DFT results

Task: estimate the r2SCAN+D3(BJ) result for RhSbSe4 (space group C2/m).
Answer: conduction-band effective mass 1.59 m_e

Q: What does hybrid DFT (HSE06) give for As substituting for Bi in Ba2Bi (space group I4/mmm) (1 in 10)?
A: The electronic density of states near the Fermi level (within about 0.4 eV) is 0.439 states/eV per atom.

Task: estimate the SevenNet-l3i5 (machine-learned potential) result for NiCu3Al (space group R3m).
Answer: lowest optical-branch frequency at the BZ center (negative for an imaginary mode) 68.91 cm^-1

Q: What does DFT-PBEsol give for Al4NiPtCu2 (space group P4/mmm)?
A: The elastic modulus C33 is 183.3 GPa, the elastic modulus C44 is 106.1 GPa, the frequency of the highest optical mode at Γ in the computed cell is 381.4 cm^-1, the mixing energy relative to Pt3NiAl4 and Cu3NiAl4 in the P4/mmm structure is -28.30 meV per atom, the Poisson's ratio from the Hill-averaged bulk and shear moduli is 0.343 and the longitudinal wave velocity of the polycrystalline aggregate is 5.500 km s⁻¹.

Task: estimate the DFT (r2SCAN) result for NiPt4(110) surface (space group I4/m) (film 12.9 angstroms in thickness).
Answer: mean nearest-neighbour (NN) spacing 2.642 Å, z_max − z_min of the slab's atomic positions 11.68 Å and shortest nearest-neighbor distance 2.567 Å

Task: estimate the hybrid DFT (HSE06) result for AgLaMgSi2 (space group I-4m2).
Answer: electronic density of states near the Fermi level (within about 0.2 eV) 0.356 states/eV per atom

Q: What does HSE12s give for Ni2H(10-11) surface (space group P-3m1) (film 9.6 angstroms in thickness) (remark: doubtful)?
A: The work function φ is 4.02 eV.

Q: What does hybrid DFT (HSE06) give for In2ZnSe3S (space group Cm)?
A: The average volume per atom is 26.8 Å3/atom.

Q: What does hybrid DFT (HSE06) give for Ga2PtBa (space group R-3m)?
A: The electronic density of states near the Fermi level (within about 0.2 eV) is 0.670 states/eV per atom and the Fermi-surface average of vF is 5.144 10⁵ m/s.

Q: What does DFT (r2SCAN) give for ZnAgPdCa(11-20) surface (space group R3m) (film 6.6 angstroms in thickness)?
A: The work function φ is 3.89 eV.

Task: estimate the DFT (r2SCAN) result for Mo substituting for Ti (Mo_Ti) (11-fold site) in Ti2As (space group P31m) (1 out of 18).
Answer: substitution energy E_sub 1.46 eV

Task: estimate the HISS result for Al2Ga2Mg(100) surface (space group I4/mmm) (film 4.1 angstroms in thickness) (remark: doubtful).
Answer: electronic density of states near the Fermi level (within about 0.2 eV) 0.274 states/eV per atom

Q: What does DFT-PBEsol give for Ni substituting for Pt (Ni_Pt) in PtN2 (space group Pa-3) (1 out of 16)?
A: The calculated widest gap in the density of states around EF is 0.526 eV and the calculated energy of the lowest unoccupied state relative to the highest occupied state is 0.526 eV.

Q: What does TM give for Zn4Cd3Te7 (space group R3m) (remark: doubtful: it includes the strain energy of another functional's geometry)?
A: The ΔHf is -0.32 eV per atom.

Task: estimate the vdW-DF-C09 result for the (100) surface of Ir3Co (space group Imm2) (8.1 Å film).
Answer: calculated energy gap 0.00 eV

Task: estimate the DFT (r2SCAN) result for scheelite-type VLuO4.
Answer: calculated energy gap 2.94 eV
In the lab, VLuO4 (I41/amd) shows a band gap of 3.8 eV (single crystal).

Q: What does DFT (r2SCAN) give for Ir substituting for Co in FeCoAl2 (space group P4/mmm) (1 in 8) (remark: doubtful: it includes the strain energy of another functional's geometry)?
A: The substitution energy E_sub is -0.96 eV.

Q: What does DFT (r2SCAN) give for Zn4Rh5Si(110) surface (space group P4/mmm) (film 4.2 angstroms in thickness)?
A: The E_surf is 1.88 J/m².

Q: What does DFT (r2SCAN) give for a slab model of the (001) surface of Al5Ni2 (roughly 10 Å in thickness, outermost Al sites occupied by Ti)?
A: The electronic density of states near the Fermi level (within about 0.2 eV) is 0.531 states/eV per atom.

Q: What does GFN1-xTB (tight binding) give for a neutral vacancy on the Se sublattice (V_Se) (site 7 of 8) in MoW2NbSe8 (space group Cm) (24 atoms per supercell)?
A: The electronic density of states near the Fermi level (within about 0.4 eV) is 0.198 states/eV per atom.

Q: What does DFT (r2SCAN) give for Y2MnAsO8 (space group I-4m2)?
A: The calculated energy gap is 1.52 eV.

Task: estimate the DFT-PBEsol result for Fe3Cr5(010) surface (space group Cmmm) (film 3.9 angstroms in thickness) (remark: doubtful: the cells may be in different spin or electronic states, so their differences needn't come from the stated change).
Answer: E_surf 3.21 J/m²

Task: estimate the r2SCAN+rVV10 result for P substituting for S (P_S) (next to 1 Mg and 3 Y) in CrY3Mg2S8 (space group R-3m) (1 out of 16).
Answer: calculated widest gap in the density of states around EF 0.572 eV and calculated energy of the lowest unoccupied state relative to the highest occupied state 0.000 eV

Q: What does PBEsol+DMFT give for NiFeCaSi2(100) surface (space group I-4m2) (film 5.8 angstroms in thickness)?
A: The calculated energy gap is 0.00 eV.